{"compound": "monoclinic HfO2", "space_group": "P21/c", "system": "Ir on Hf's site, charge -2, spin 1/2, about C1 symmetry, nucleus: Hf with 7 O at 2.04 to 2.21 Å, 3.56 Å from the atom with the most spin", "method": "PBEsol on HSE06 geometries", "remark": "hardly checked against measurements for such a metal; this charge is never the stable one; the isotropic part lacks core polarization", "¹⁷⁷Hf Fermi contact hyperfine interaction [MHz]": 7.42, "axial part (A∥ − A_iso)/2 of the ¹⁷⁷Hf hyperfine tensor [MHz]": 0.69}
{"compound": "N2 molecule at an interstitial site in amorphous InGaZnO with an In:Ga:Zn ratio of 1:4:1", "system": "averaged over void-adjacent sites", "method": "DFT-HSE06", "remark": "a learned potential made the glass; not checked against measurements; a lower hop is often missed; one hop doesn't show how mobile it is; the sites that gave a value needn't be typical", "lowest E_m (single N2 hop, q = 0) [eV]": 1.92}
{"compound": "single gas-phase pair of neutral Ta and Hg atoms", "system": "lowest electronic state found, unrestricted calculation", "method": "scalar-relativistic MP2", "remark": "unlike r2SCAN's", "net unpaired electron count at an internuclear distance of 2.4 Å": 3, "net unpaired electron count at an internuclear distance of 2.6 Å": 3}
{"compound": "sandwich of non-crystalline SiO2 between TiN(001) slabs (oxygen content raised by 1.7 atoms per nm²)", "system": "O atom (bonded to 2 Si at 1.61 to 1.66 Å with an angle of 138°; 2.4 Å from the defect's centre; 3.7 Å into the amorphous SiO2 from the electrode's outer plane) at an O vacancy (1.9 Å into the amorphous SiO2 from the electrode's outer plane) in a stack", "method": "PBEsol ΔSCF on r²SCAN geometries", "remark": "atoms' shifts narrowly missed their lab check; one small model of the interface; the shift's zero is unsure by a few tenths of an eV", "O 1s XPS chemical shift from the mean binding energy 3–5.5 Å from the metal electrode in defect-free amorphous SiO2 [eV]": -0.94, "O 1s binding-energy shift excluding final-state screening, referenced to the average 3 to 5.5 Å from the metal in amorphous SiO2 without the defect [eV]": -0.69, "screening part of the O 1s XPS chemical shift, measured from the mean line position 3–5.5 Å away from the metal in amorphous SiO2 with the defect absent [eV]": -0.25}
{"compound": "diamond cubic Si", "space_group": "Fd-3m", "system": "pair made of a substitutional Au dopant and Na in an interstitial position, lowest-energy configuration for each charge state", "method": "DFT-HSE06", "remark": "the spin is unsure", "lowest principal elastic dipole moment at charge +1 and E_F = E_v (positive sign: defect expands the lattice) [eV]": 3.6, "second-largest principal value of the elastic dipole tensor P_ij at q = +1 with the Fermi level at the valence band edge (positive sign for expansion) [eV]": 10.7, "elastic dipole tensor, max. principal value (q = +1, E_F at VBM, > 0 for expansion) [eV]": 16.7}
{"compound": "W at the Σ13 (431)[-111] symmetric tilt grain boundary in fcc Cu", "system": "0.98 nm² per solute atom", "method": "RPBE", "remark": "the same calculation in r2SCAN missed its lab check", "minimum segregation energy over all sites, relative to a substitutional site in bulk Cu (negative if bound) [eV]": -0.26}
{"compound": "ZrHfO4", "space_group": "Pc", "system": "pair made of substitutional Mg on the Hf site and substitutional Ta on the Hf site, ferroelectric orthorhombic phase with alternating (001) planes of Hf and Zr, q = -1", "method": "DFT-r2SCAN", "mean Bader charge on 2 O atoms at 3.0 Å from the defect centre [e]": -1.35, "QTAIM charge of a single O atom 3.2 Å away from the defect centre [e]": -1.30, "QTAIM charge of a single Zr atom 3.3 Å away from the defect centre [e]": 2.65, "QTAIM charge of a single O atom 3.7 Å away from the defect centre [e]": -1.31, "QTAIM charge of a single O atom 3.8 Å away from the defect centre [e]": -1.36, "mean Bader charge on 2 O atoms at 3.9 Å from the defect centre [e]": -1.33}
{"compound": "dissociation of adsorbed H2O2 into 2 adsorbed OH on Ir(111) with 2.9 preadsorbed CH2CHCH2 per nm²", "system": "supercell area of 1.03 nm²", "method": "rev-vdW-DF2", "remark": "not checked against measurements", "reaction energy relative to isolated adsorbed species, without coadsorbate interactions [eV]": -2.64}
{"compound": "the aqueous equilibrium [Co(C6H5O7)(H2O)3] ⇌ [Co(C6H4O7)(H2O)3]⁻ + H⁺", "system": "ligand, in any protonation state: citrate", "method": "PBE0-D3(BJ)/SMD//B3LYP-D4 with no outer waters and a literature proton hydration energy", "remark": "the same calculation in ωB97M-V/SMD missed its lab check; the method's mean absolute error on like measurements is 4.1 log units", "negative base-10 logarithm of the acid dissociation constant at 25 °C": 8.8}
{"compound": "NiSi", "space_group": "Pnma", "system": "substitutional Al-Al pair on Si sites, MnP structure, 96-atom host supercell, relaxed distance 2.98 Å, ideal site distance 3.16 Å, 2 common host neighbors", "method": "DFT-r2SCAN", "V_rel(pair) − ΣV_rel(isolated defects) [Å3]": 0.2, "max. displacement of a matrix atom [Å]": 0.17, "lower of the 2 different partial charges on aluminum from Bader analysis [e]": 1.89, "Bader charge on Al (higher of 2 distinct values) [e]": 1.91, "d_min(Al–Ni), lower of 2 distinct values [Å]": 2.35, "minimum Al–Ni separation (largest of its 2 different values) [Å]": 2.37}
{"compound": "amorphous SrTiO3 network", "system": "reaction Ti-O + NH3 → Ti-NH2 + H-O of one molecule with one Ti-O bond, at one 1.92 Å bond picked as typical, with the attacked Ti bonded to 5 O, and the leaving O to 3 Ti and 2 Sr at angles of 84°, 92°, 102° and 114° to the bond, before the molecule comes", "method": "r²SCAN+rVV10", "remark": "a learned potential made the glass", "QTAIM charge of the attacked Ti center [e]": 2.20, "q_Bader(leaving O) [e]": -1.32}
{"compound": "MoO2I2* → MoO2I* + I* on Mo(321) already carrying 5.4 × 10¹⁴ Si adatoms/cm²", "system": "supercell area of 1.11 nm²", "method": "rev-vdW-DF2", "length of the breaking Mo-I bond in the transition state [Å]": 3.26, "transition-state imaginary-mode wavenumber with immobile slab atoms, sign dropped [cm^-1]": 53, "net atomic Bader charges summed over the adsorbate in the transition state [e]": -2.57, "change in forward activation energy on including zero-point energy [eV]": -0.01}
{"compound": "alpha-Al2O3", "space_group": "R-3c", "system": "Fe on Al's site, charge +1, 2 unpaired electrons, no free-carrier scattering, 1e20 defects/cm³, 300 K, relaxation-time approximation", "method": "r²SCAN + T-matrix and Boltzmann transport", "remark": "this method missed its lab check on dopants that give free carriers; the defect's scattering is probably a little low; leaves out scattering by the defect's spin or reorientation; the change in the bonds probably reaches beyond the atoms calculated", "frequency below which phonons contribute 50% of κ_L [THz]": 4.6, "phonon mean free path ℓ at which the normalised accumulated κ is 50% [nm]": 58}
{"compound": "Nb", "space_group": "Im-3m", "system": "Mo on Nb's site at the 1/2⟨111⟩ screw dislocation, Burgers vector 1/2⟨111⟩, line along ⟨111⟩, one defect per 8.5 Å of line", "method": "DFT-PBEsol", "nearest-neighbor distance of Mo in the bulk [Å]": 2.79, "net charge on the molybdenum atom from Löwdin population analysis, in the bulk [e]": 0.09}
{"compound": "distorted form of the adsorbate-free c-TaN(100) surface", "system": "surface Ta atom (bonded to 4 N, and to Cl of the adsorbate; 0.7 Å below the adsorbate-free surface's top heavy atom) beside reacted SiCl2 (split into ClSi (on N and Ta) and Cl (on Ta)), surface coverage 0.65 nm⁻²", "method": "PBEsol ΔSCF on r²SCAN+rVV10 geometries", "remark": "its lab check passed, but had no case like this; the thin slab distorts; the surface is metastable, as it has a lower form; includes a rearrangement of the slab; the slab is probably too thin, so it may be 0.4 eV off; its calibration, in a metal, may not carry over; other products may be lower", "Ta 4f7/2 BE (vs. E_F, one-point calibration to experiment) [eV]": 23.23}
{"compound": "initially bare 4H-SiC(11-20), after adsorbing 14.9 O per nm²", "system": "reaction O(g) → O(surface), 1.07 nm² cell", "method": "HSE06//r²SCAN+rVV10", "remark": "r2SCAN+rVV10 missed its lab check on metals; a lower structure may exist; a rebuilt layer, which a real surface needn't reach", "average reaction energy from zero to this coverage [eV]": -6.51}
{"compound": "Mo-site-doped 2H-MoS2 (P63/mmc) with an atomic ratio Zr/(Mo + Zr) of 4.17% (7.7×10²⁰ cm⁻³)", "system": "layered bulk, neutral dopants in a periodic supercell, undoped r2SCAN+rVV10 lattice parameters, without SOC", "method": "r²SCAN on r²SCAN+rVV10 geometries", "remark": "not checked against measurements; its carriers just fill a band of the ordered array, and might be free in a random alloy", "E_K − E_c in the undoped host [eV]": 0.064, "variation with doping of E_c,K − E_CBM [eV]": 0.027}
{"compound": "w-AlN", "system": "pair made of substitutional Ti on the Al site and substitutional Zr on the Al site, charge +1, spin 1/2, about Cs symmetry, nucleus: Al with 4 N at 1.86 to 1.90 Å, 3.23 Å from the atom with the most spin, mean of 2 alike", "method": "DFT-HSE06", "remark": "the isotropic part lacks core polarization", "smallest-magnitude principal value of the ²⁷Al hyperfine tensor [MHz]": 3.28, "principal ²⁷Al hyperfine coupling of second-largest magnitude [MHz]": 4.10, "largest-magnitude principal value of the ²⁷Al hyperfine tensor [MHz]": 5.99}
{"compound": "α-cristobalite SiO2(101) with 4.9 single silanols per nm²", "system": "C atom (in C13H17O4Zr; bonded to 3 C and Zr) of the adsorbed product of the step O-Zr(MeCp)2(OMe)* + O3 → O-Zr(MeCp)(OMe)(MeCpO3)* (earlier: Zr(MeCp)2Me(OMe) binds at O-H and loses Me as CH4), coverage 0.61 per nm²", "method": "HSE06 ΔSCF on r²SCAN+rVV10 geometries", "remark": "not checked against measurements; the product may have lower forms", "core-level C 1s binding-energy shift (relative to C bonded to 3 C and Zr in gaseous Zr(MeCp)2Me(OMe)) [eV]": 0.93}
{"compound": "uncoated NiAl(110) substrate", "system": "ordered monolayer of the phosphonic acid C7H9O3P (R-PO(OH)2 → RPO3H* + ½ H2, R = benzyl), surface density 4.33 molecules per nm², 2 in each cell", "method": "rev-vdW-DF2", "remark": "not checked against measurements", "grafting energy per molecule from the vapour onto the ungrafted surface (favourable when negative) [eV]": -2.64, "area-normalized reaction energy with respect to the uncoated substrate and the vapor (negative values favorable) [eV/nm²]": -11.4, "work function Φ of the uncoated substrate [eV]": 4.90}
{"compound": "amorphous ternary oxide containing indium and zinc in a mole ratio of 1 to 2", "system": "O atom (bonded to 3 In and 1 Zn; 3.52 Å from the defect) at an O vacancy (charge 0; the missing O was bonded to 2 In and 2 Zn; nearest metals In at 1.5 Å, Zn at 1.9 Å, Zn at 2.4 Å, In at 2.5 Å and Zn at 2.9 Å)", "method": "DFT-r2SCAN", "remark": "not checked against measurements; a learned potential made the glass; includes a lasting rearrangement of the glass; with the core hole its sign may differ", "initial-state contribution to the O 1s binding energy shift from the average over O atoms in the defect-free film [eV]": 0.18, "initial-state contribution to the O 1s binding energy shift, referenced to the same atom with no defect present [eV]": 0.28}
{"compound": "amorphous In-Ga oxide (In:Ga = 2:1)", "system": "O atom (bonded to 3 In and 1 Ga; 3.99 Å from the defect) at interstitial H (charge -1; as a hydroxyl; nearest metals In at 2.8 Å, In at 2.9 Å, Ga at 2.9 Å, In at 3.0 Å and In at 3.1 Å)", "method": "HSE06 on r²SCAN geometries", "remark": "such values missed their lab check; a learned potential made the glass; metals trap two of the electrons, and in HSE06 such forms are almost never as stable as charge +1; includes a lasting rearrangement of the glass", "C_Q(¹⁷O) [MHz]": 3.35}
{"compound": "transition state 3 in the aqueous-phase In–O scission of the In2O3 model cluster In(OH)2(H2O)-OIn(OH)2(H2O) by H3PO4", "system": "3 further explicit waters, etchant at 1 mol/L, a path on which the metal first binds the new group; at this point: In-O breaks", "method": "B3LYP-D4/C-PCM", "internuclear distance of the scissile In–O bond to the leaving group [Å]": 3.042, "imaginary frequency magnitude [cm^-1]": 80}
{"compound": "Si vacancy near the SiO2/relaxed Si0.25Ge0.75(001) interface", "system": "at a depth of 8.0 Å in the Si0.25Ge0.75 from interface 1, with 3 Ge + 1 Si as nearest neighbors", "method": "DFT-HSE06", "remark": "one site in one model; one charge is only metastable; includes a wider rearrangement of the stack; the carrier is trapped on other atoms nearby; not converged with the cell's size; this method missed its lab check", "Fermi level position above the Si0.25Ge0.75 VBM where the stable charge state changes between +1 and 0 [eV]": -0.15, "CTL (+1/0) depth below the Si0.25Ge0.75 CBM [eV]": 0.98, "(+1/0) charge transition level above the VBM of amorphous SiO2 [eV]": 4.22, "(+1/0) charge transition level below the CBM of amorphous SiO2 [eV]": 3.25}